Calculated properties

We ran r2SCAN on an In atom (bonded to 4 O and 1 H; to 4 O without the defect; 2.02 Å from the defect) at interstitial H (charge -1; as H on metal; nearest metals Ga at 1.6 Å, In at 2.0 Å, In at 3.3 Å, Ga at 3.4 Å and Ga at 3.5 Å) in amorphous oxide of In and Ga in the atomic ratio 1:5 (remark: such values missed their lab check, which had only other elements; a learned potential made the glass; usually not the lowest form at this charge) and found that its C_Q (e²qQ/h) of ¹¹⁵In is -283 MHz and its electric field gradient asymmetry parameter is 0.33.
We ran HSE06 on r2SCAN geometries on an O atom (bonded to 4 In at 2.12 to 2.24 Å) in amorphous oxide of In and Zn in the atomic ratio 5:1 (sample 6, generated by quenching, no defect introduced) (remark: such values missed their lab check; a learned potential made the glass) and found that its ¹⁷O QCC (C_Q) is -2.28 MHz.
We ran HSE06-D3(BJ)//r2SCAN+rVV10 on the etch step (*C)3Si• + BCl3(g) → (*C)3SiCl + BCl2(g) (the dangling bond taking Cl from BCl3) on 4H-SiC(0001) with a monolayer of H (one on each outermost Si atom) (periodic slab with a lateral area of 0.98 nm²) (remark: this method missed its lab check on barriers; on the hexagonally stacked one of this polytype's two terraces; semilocal DFT tends to lower or remove radicals' barriers) and found that its activation energy E_a with respect to the adsorbed reactant state is 0.58 eV, its ΔE_TS vs. isolated reactants is 0.18 eV, its reverse activation barrier with respect to the adsorbed final state is 0.35 eV and its overall activation energy (maximum energy rise from any state to any later state, desorption included) is 0.58 eV.
When w-ZnO with 2.08% Hf and 2.08% compensating vacancies on the cation sublattice (fully relaxed, one Zn₄₆HfO₄₈ SQS, lowest unconstrained polarization switching pathway found for 48 f.u.) is calculated with PBEsol (remark: not checked against measurements), the ferroelectric switching energy barrier is 50.2 meV per formula unit.
We ran rev-vdW-DF2 on Co on Hf's site in free-standing monolayer 1T-HfSe2 (remark: depends on the cell's size; a carrier spreads over the cell; a lower bound, as the guest's own compounds aren't counted; not checked against measurements) and found that its neutral-state formation energy at Hf-rich chemical potentials, with hexagonal close-packed cobalt as the Co source is 4.10 eV and its neutral-state formation energy at Se-rich chemical potentials, with hexagonal close-packed cobalt as the Co source is 0.27 eV.
We ran HSE06 on r2SCAN geometries on an O atom (bonded to 1 In and 3 Zn at 1.95 to 2.15 Å) in amorphous 2:1:3 indium-gallium-zinc oxide (sample 5, generated by quenching, no defect introduced) (remark: such values missed their lab check; a learned potential made the glass; the sign means little, as η is near 1) and found that its ¹⁷O QCC (C_Q) is -3.05 MHz.
We ran ωB97X-D3(BJ) on the transition state of the gas-phase oxidative addition Rh(MeCp) + CH3CH2I → Rh(C2H5)(MeCp)I (reaction path with spin multiplicity 3) and found that its length of the C-I bond being cleaved is 2.27 Å, its Mayer bond order of the breaking C–I bond is 0.82, its incipient Rh–C bond distance is 2.40 Å, its Mayer bond index for the forming Rh-C bond is 0.27, its incipient Rh–I bond distance is 2.62 Å and its Mayer bond index for the forming Rh-I bond is 0.53.
When the reaction GeCl4(g) + H* → GeCl3* + HCl(g) (exchange with a surface group; the two bonds swap partners) at a surface Ge atom next to Ge on H-covered Si(001)-2×1 (2.36 nm² cell) is calculated with r2SCAN+rVV10 (remark: not checked against measurements), the initial-state adsorption energy ΔE_ads (negative if energetically favourable) is -0.33 eV and the ΔE_rxn (separated reactants → separated products) is -0.44 eV.
We ran LAK on r2SCAN geometries on a Zn atom (bonded to 4 O; 3.61 Å from the defect) at an O vacancy holding one H (charge -1; as H on metal; the missing O was bonded to 3 Ga; nearest metals Ga at 1.6 Å, Ga at 2.1 Å, Ga at 2.2 Å, Zn at 3.2 Å and Ga at 3.6 Å) in amorphous oxide of Ga and Zn in the atomic ratio 5:1 (remark: such values missed their lab check; a learned potential made the glass; metals trap two of the electrons) and found that its QCC C_Q for Zn-67 is 15.7 MHz.
We ran ωB97M-V/SMD//B3LYP-D4 on the oxidative reaction of CH3C(O)OOH with the Ge–Ge linkage of Ge(GeH₃)(OH)F–GeH₃ (a molecular model of germanium) in aqueous medium (3 extra explicit H2O, [etchant] = 1 M, multistep oxidation pathway) (remark: this method missed its lab check; the change with temperature is unreliable; B3LYP-D4 and ωB97M-V disagree, so the saddle may be misplaced; probably too high, as this functional overestimates saddles with a long O-O bond; ωB97M-V's barriers for Ge and SiGe are far above those from measured etch rates) and found that its Gibbs energy of activation at 80 °C taken as the largest increase from the reactants or any preceding minimum is 116.4 kJ mol⁻¹ and its log10 of the Eyring rate constant per bond (s⁻¹) at 80 °C and 1 M etchant is -4.3.
We ran HSE06-D3(BJ)//r2SCAN+rVV10 on the reaction O-H* + O-Ta(NtBu)(NMe2)2* → (O)2Ta(NtBu)(NMe2)* + HNMe2 (later ligand exchange; following O-H* + Ta(NtBu)(NMe2)3 → O-Ta(NtBu)(NMe2)2* + HNMe2; the grafted Ta is bonded to one O of the surface) on amorphous SiO₂ with a surface OH density of 4.1 nm⁻² (periodic cell with a 1.45 nm² cross section) (remark: not checked against measurements; may be largely strain; one patch of a glass that a learned potential made) and found that its energy of the separated products relative to the initial state is 0.43 eV, its reaction energy with the products still adsorbed is -0.28 eV and its energy of desorption of the volatile reaction product is 0.71 eV.
We ran transition-state theory on HSE06-D3(BJ)//r2SCAN+rVV10 with a ωB97M-V cluster correction on the reaction SiH4(g) + Cl* → SiH3* + HCl(g) (exchange with a surface group; the two bonds swap partners) at a surface Si atom on Cl-covered Si(111) (1.15 nm² cell) (remark: not checked against measurements; a lower path may exist) and found that its log10 of the reaction rate per free site (s⁻¹) from the gas phase at 1 Torr and 400 °C is -28.5, its log10 of the reaction rate per free site (s⁻¹) from the gas phase at 1 Torr and 600 °C is -21.2, its log10 of the reaction rate per free site (s⁻¹) from the gas phase at 1 Torr and 800 °C is -16.6 and its log10 of the reaction rate per free site (s⁻¹) from the gas phase at 1 Torr and 1000 °C is -13.3.
We ran DD-PBE0 on HSE06 geometries on Os on Zn's site in wurtzite ZnO (P63mc) (charge +3, spin 1/2, about Cs symmetry) and found that its spin population summed over all O atoms is 0.28 electrons, its spin population summed over all Os atoms is 0.69 electrons and its spin population summed over all Zn atoms is 0.03 electrons.
When the band of the free N-H stretch of hydrogen-bonded NH2 bonded to Hf and Si (one mode per cell) at the reacting site after the step N-H* + Hf(OMe)4 → N-Hf(OMe)3* + MeOH on β-phase Si₃N₄ (0001) surface with areal densities of 6.0 NH₂/nm² and 6.0 NH/nm² (lateral cell size 1.5 nm²) is calculated with PBEsol (remark: not checked against measurements; the product may have lower forms), the IR intensity per cell with the field normal to the surface is 0.2 km/mol.
We ran RPBE//rev-vdW-DF2 on MoF₆* + SiI₃* → MoF₅* + SiFI₃* over the Si-terminated (101̄1) surface of the hexagonal polymorph of MoSi₂ (remark: the surface itself rearranges; an adsorbate has partly split; a much lower path may exist; only an estimate, as no saddle converged; further bonds break past the saddle) and found that its E_a relative to separately adsorbed reactants is 1.46 eV.
When the reaction Si3H8(g) → Si3H7* + H* (dissociative adsorption) at two bonded surface atoms (bare Ge and bare Ge) on otherwise H-covered Ge(110) (1.36 nm² cell) is calculated with HSE06-D3(BJ)//r2SCAN+rVV10 (remark: not checked against measurements), the binding energy before reaction (negative if bound) is -0.75 eV and the overall reaction energy, from the separated reactants to the product is -2.05 eV.